DFT results

- MgYAu4Zn2 (R-3m), (11-20) surface, 11.2 Å film: MACE-MPA-0 (machine-learned potential) γ_surf 0.8 J/m²
- Te2SeO7 (Pmn21), sheet, 2 layers: PBEsol+D3 computed minimum vertical band gap 3.349 eV
- GaAl3N3Sb, sheet: HSE06 hybrid DFT (remark: doubtful) density of states N(E) averaged over approximately EF ± 0.4 eV 0.093 states/eV per atom
- cubic Hf2Rh6C (Fm-3m), (111) surface plane, thickness t = 18.3 Å: r2SCAN meta-GGA work function φ 5.2 eV
- CsAgTeCl6 (P312), (11-20) surface, 6.9 Å film: DFT (PBEsol) ionization energy 6.5 eV
- Sr2CaPbSe4 (P2/m), neutral Pb-on-Ca antisite, 32-atom cell: r2SCAN meta-GGA average nearest-neighbor outward relaxation at the defect site 0.070 Å, largest displacement of a host atom 0.072 Å
- Ti3VAl2N2 (P3m1), (11-20) surface, 7.3 Å film: HSE06 hybrid DFT (remark: doubtful: it includes the strain energy of another functional's geometry) γ_surf 2.3 J/m²
- SrAl4O7 (C2/c), Sc substituting for Al (site 2 of 2), 1 in 8: MACE-MPA-0 (machine-learned potential) substitutional energy -0.3 eV
- orthorhombic ZrNbFe2AsP (Pmn21): DFT-LDA (remark: doubtful: it includes the strain energy of another functional's geometry) heat of formation -1.0 eV atom⁻¹
- beta-PtO2, (110) surface plane, thickness t = 15.9 Å: DFT (PBEsol) γ_surf 1.3 J/m²
- tetragonal ZnAl (P4/nmm), neutral interstitial C atom (C_i), Al-rich environment, 32 atoms per supercell: r2SCAN+rVV10 (remark: doubtful) formation enthalpy 1.3 eV
- Sc5CoAg4 (P4/mmm): DFT-LDA net magnetic moment μ 0.0 μ_B/atom
- trigonal Mg6Ir2Rh (P-3m1), (0001) surface plane, thickness t = 8.4 Å: vdW-DF2 density of states N(E) averaged over approximately EF ± 0.2 eV 0.427 states/eV per atom
- ilmenite-type ZnSnO3, (10-11) surface plane, thickness t = 13.1 Å: DFT (PBEsol) electron affinity (EA) 5.5 eV
- In2Sb4Se4Te5, Ge at the Sb position (Ge_Sb) (site 2 of 4) in a sheet, 1/8 substitution: HSE06 hybrid DFT (remark: doubtful: the cells may differ in a second way, such as a distortion that only some of them made, so their differences needn't come from the stated change) work function φ 5.3 eV
- tetragonal SrHfO3 (I4/mcm), Sb at the Hf position (Sb_Hf), 1/6 substitution: r2SCAN+rVV10 (remark: doubtful: the moment doesn't fit the electron count, so bands are partly filled on this k-mesh) total spin magnetic moment of the cell 0.750 Bohr magnetons, largest atomic spin magnetic moment 0.170 Bohr magnetons
- monoclinic FeBi2SnO6 (P21/c), (010) surface plane, thickness t = 6.0 Å: PBEsol+U largest atomic spin magnetic moment 3.646 Bohr magnetons
- monoclinic ordered MoS1.5Te0.5 (P2/m), 2D sheet, layer count 3: r2SCAN+D3(BJ)+SOC (remark: doubtful) electron affinity (EA) 4.8 eV
- trigonal LaNi3GaB (P-31m): optB86b-vdW density of states N(E) averaged over approximately EF ± 0.4 eV 0.652 states/eV per atom
- SnGe5 (P3m1), Ga substituting for Sn (site 1 of 2), 1 in 8: HSE06 hybrid DFT computed energy gap between occupied and unoccupied states 0.000 eV
- Fe4Pt4Ni (I4/mmm), (100) surface, 8.1 Å film: r2SCAN meta-GGA density of states N(E) averaged over approximately EF ± 0.2 eV 0.745 states/eV per atom, spin polarization P close to the Fermi level -58.25 %, largest atomic spin magnetic moment 3.251 Bohr magnetons
- trigonal ScU3Co6Ge2 (P3m1): SevenNet-0 (machine-learned potential) incompressibility 134 GPa
- monoclinic ordered Rb0.5Na0.5PbSb0.25As0.75 (Cm): PET-MAD-S 1.6 (machine-learned potential) average volume per atom 33 Å^3/atom
- ZrIrPtZn (I-4m2), (100) surface, 10.2 Å film: DFT (PBEsol) γ_surf 2.3 J/m²
- delta′-Ti2N (I41/amd), Al at the Ti position (Al_Ti), 1/20 substitution: r2SCAN meta-GGA unit-cell parameter a 4.121 Å, c lattice constant 8.814 Å, average distance from the impurity site to the 3 nearest atoms 2.018 Å, change in average atomic volume -0.770 %
- trigonal WMo2S3Se3 (P3m1), P at the Se position (P_Se) (site 2 of 3), 1/12 substitution: rVV10 computed widest gap in the density of states around EF 0.297 eV, computed energy gap between occupied and unoccupied states 0.000 eV
- NbW3Co3NiGe4 (Pm): r2SCAN meta-GGA Ni–neighbour distance averaged over the 4 closest atoms 2.323 Å, Co–neighbour distance averaged over the 4 closest atoms 2.325 Å
- orthorhombic InBi (Pmmn), (010) surface plane, thickness t = 14.1 Å: DFT (PBEsol) (remark: doubtful) density of states N(E) averaged over approximately EF ± 0.2 eV 0.548 states/eV per atom
- monoclinic PbCuF4 (C2/m): SevenNet-l3i5 (machine-learned potential) incompressibility 36 GPa
- In7GaSe8, sheet: DFT (PBEsol) (remark: doubtful) ionization energy 5.9 eV
- triclinic As2Te3 (P-1), Si at the As position (Si_As), 1/14 substitution: MACE-MPA-0+D3(BJ) (machine-learned potential) (remark: doubtful) substitutional energy 0.2 eV
- tetragonal ordered Cs0.5Rb0.5CaBi (P4mm), neutral Rb vacancy (V_Rb), 24-atom supercell: r2SCAN meta-GGA (remark: doubtful: a label or description may not fit the structure that was computed) average nearest-neighbor outward relaxation at the defect site -0.017 Å